Calculated properties

We ran DFT-PBEsol on the (0 0 1) face of GaCl$_{2}$ (space group Pnna, No. 52) (4.7 Å slab) and found that its γ$_{surf}$ is 0.03 J m-2.
When the (100) surface of C54 TiGe2 (space group Fddd) (3.7 Å film) is calculated with DFT-PBE (remark: doubtful: it includes the strain energy of another functional's geometry), the γ$_{surf}$ is 1.45 J m-2.
When the (11$\bar{2}$0) face of PbCdSeTe (space group R3m, No. 160) (6.5 Å slab) is calculated with SevenNet-0 (machine-learned potential), the γ$_{surf}$ is 0.21 J m-2.
When the (101) surface of Li2PdH4 (space group I4/mmm) (11.0 Å film) is calculated with DFT (LDA), the γ$_{surf}$ is 0.33 J m-2.
We ran DFT-PBE on the (1 0 0) face of Pb$_{2}$SnSe$_{2}$Te (space group Imm2, No. 44) (8.7 Å slab) (remark: doubtful: it includes the strain energy of another functional's geometry) and found that its γ$_{surf}$ is 0.18 J m-2.
When the (0 0 1) face of CoFe (space group P2/c, No. 13) (8.0 Å slab) is calculated with DFT-PBE (remark: doubtful: it includes the strain energy of another functional's geometry), the γ$_{surf}$ is 2.85 J m-2.
When the (1 0 0) face of IrPtGeSi (space group Pmn2$_{1}$, No. 31) (5.4 Å slab) is calculated with MACE-MPA-0 (machine-learned potential), the γ$_{surf}$ is 1.49 J m-2.
When the (11-20) surface of Zr2CN (space group R-3m) (9.9 Å film) is calculated with WC (remark: doubtful: it includes the strain energy of another functional's geometry), the γ$_{surf}$ is 3.23 J m-2.